Calculated properties

Within MACE-MPA-0 (machine-learned potential), ZrGe₂Si₃N₈ [Pm] (remark: without LO-TO splitting) is found to have a maximum zone-center phonon frequency (no LO-TO splitting) of 895 cm-1.
Cd₆SSe₂Te₃ [Pm] was studied in Stillinger-Weber (force field) (remark: without LO-TO splitting), where its maximum zone-center phonon frequency (no LO-TO splitting) equals 347 cm-1.
C5H5FBrN [P21/m] was studied in r²SCAN+D4 (remark: without LO-TO splitting), where its maximum zone-center phonon frequency (no LO-TO splitting) equals 3254 cm-1.
Within MACE-MPA-0 (machine-learned potential), MgIr2C6 [Cmmm] (remark: without LO-TO splitting) is found to have a maximum zone-center phonon frequency (no LO-TO splitting) of 855 cm-1.
Within PET-OMat-S (machine-learned potential), MgCuNiIn [F-43m] (remark: without LO-TO splitting) is found to have a maximum zone-center phonon frequency (no LO-TO splitting) of 258 cm-1.
Within MACE-MPA-0 (machine-learned potential), ScSnIO6 [P312] (remark: without LO-TO splitting) is found to have a maximum zone-center phonon frequency (no LO-TO splitting) of 602 cm-1.
MoFeIr₂ [P4/mmm] was studied in r²SCAN (remark: without LO-TO splitting), where its maximum zone-center phonon frequency (no LO-TO splitting) equals 205 cm-1.
NiW₈ [I4/mmm] was studied in EAM (force field) (remark: without LO-TO splitting), where its maximum zone-center phonon frequency (no LO-TO splitting) equals 211 cm-1.
MnFe4Al3 [P4/mmm] was studied in LDA (remark: doubtful; without LO-TO splitting), where its maximum zone-center phonon frequency (no LO-TO splitting) equals 379 cm-1.
Within PET-MAD-S 1.6 (machine-learned potential), Y₂Sc₂BiS₃ [Cmmm] (remark: without LO-TO splitting) is found to have a maximum zone-center phonon frequency (no LO-TO splitting) of 318 cm-1.
Rb2CuVCl6 [P-3m1] was studied in MACE-MPA-0 (machine-learned potential) (remark: without LO-TO splitting), where its maximum zone-center phonon frequency (no LO-TO splitting) equals 271 cm-1.
CaAu₄Bi₄ [I4/m] was studied in GGA-PBEsol (remark: without LO-TO splitting), where its maximum zone-center phonon frequency (no LO-TO splitting) equals 184 cm-1.
Pb₃Hg₄Se₂Te₅ [R3m] was studied in SevenNet-0 (machine-learned potential) (remark: without LO-TO splitting), where its maximum zone-center phonon frequency (no LO-TO splitting) equals 134 cm-1.
Within rev-vdW-DF2, KH₂I [P2₁/m] (remark: without LO-TO splitting) is found to have a maximum zone-center phonon frequency (no LO-TO splitting) of 4320 cm-1.
Mn₂HfWO₈ [Cmmm] was studied in GGA-PBEsol (remark: without LO-TO splitting), where its maximum zone-center phonon frequency (no LO-TO splitting) equals 770 cm-1.
C₁₂H₁₆NiO₂S₈ [P1̄] was studied in PET-MAD-S 1.6+D3(BJ) (machine-learned potential) (remark: without LO-TO splitting), where its maximum zone-center phonon frequency (no LO-TO splitting) equals 3115 cm-1.